First-principles data

* m-HfO2, F interstitial neighboring substitutional S on the O site (F(i)–S(O)), charge -1, on the O site with 3 Hf at 2.04 to 2.14 Å, atom: S with 4 Hf at 2.41 to 2.73 Å, 1 F at 2.61 Å and 9 O at 2.61 to 3.06 Å, part of the defect: r2SCAN ΔSCF (remark: such values missed their lab check, which had only other elements) S 2p XPS chemical shift vs. S on the O site (q = 0) -0.32 eV, initial-state contribution to the S 2p core-level shift relative to substitutional S on the O site in charge state 0 -0.27 eV, core-hole screening contribution to the S 2p binding-energy shift with respect to substitutional S_O with charge 0 -0.05 eV
* alpha-quartz SiO2 [P3221], S on O's site next to a vacancy of Si, charge +2, atom: S with 3 O at 1.54 to 1.57 Å, part of the defect: r2SCAN ΔSCF (remark: such values missed their lab check, which had only other elements; an unsure alignment) S 2p XPS chemical shift vs. S on the O site (q = 0) 8.43 eV, initial-state contribution to the S 2p core-level shift relative to substitutional S on the O site in charge state 0 7.94 eV
* diamond cubic Si [Fd-3m], S on Si's site next to interstitial O, charge +2, atom: S with 4 Si at 2.33 to 2.47 Å and 1 O at 2.84 Å, part of the defect: PBEsol ΔSCF on r2SCAN geometries (remark: such values missed their lab check, which had only other elements; one k-point can split like atoms by about 0.3 eV; less sure, as charge may have moved towards the hole) S 2p XPS chemical shift vs. S on the Si site (q = 0) 1.20 eV
* 2H-WS2 [P63/mmc, No. 194], W-site vacancy neighboring a S-site vacancy (V(W)–V(S)), 2H polytype, at the measured lattice, charge 0, atom: S with 2 W at 2.35 to 2.37 Å and 1 S at 3.04 Å, 2.5 Å from the defect: r2SCAN ΔSCF (remark: such values missed their lab check, which had only other elements) S 2p XPS chemical shift relative to the defect-free host -1.19 eV, initial-state S 2p binding-energy shift with respect to the pristine crystal -0.89 eV, final-state relaxation contribution to the S 2p BE shift from the perfect-lattice value -0.30 eV
* wurtzite GaN [P63mc], S on N's site next to interstitial N, charge 0, atom: S with 1 N at 1.64 Å and 2 Ga at 2.15 to 2.16 Å, part of the defect: PBEsol ΔSCF on r2SCAN geometries (remark: such values missed their lab check, which had only other elements) S 2p XPS chemical shift vs. S on the N site (q = +1) -0.58 eV
* 2H-MoS2 [P63/mmc, No. 194], substitutional C on the S site neighboring substitutional C on the S site (C(S)–C(S)), 2H polytype, at the measured lattice, charge -2, atom: S with 3 Mo at 2.39 to 2.42 Å, 3.2 Å from the defect: HSE06 ΔSCF on r2SCAN geometries (remark: such values missed their lab check, which had only other elements) S 2p XPS chemical shift relative to the defect-free host -0.98 eV
* wurtzite AlN [P63mc], S on N's site next to a vacancy of Al, charge -2, atom: S with 3 Al at 2.20 to 2.23 Å, part of the defect: r2SCAN ΔSCF (remark: such values missed their lab check, which had only other elements) S 2p XPS chemical shift vs. S on the N site (q = +1) -2.22 eV, initial-state contribution to the S 2p core-level shift relative to substitutional S on the N site in charge state +1 -2.14 eV, core-hole screening contribution to the S 2p binding-energy shift with respect to substitutional S_N with charge +1 -0.08 eV
* wurtzite ZnO [P63mc], Ag on Zn's site next to S on O's site, charge +3, atom: S with 2 O at 1.62 Å, 1 Ag at 2.32 Å and 1 Zn at 2.71 Å, part of the defect: HSE06 ΔSCF on r2SCAN geometries (remark: such values missed their lab check, which had only other elements) S 2p XPS chemical shift vs. S on the O site (q = 0) 5.56 eV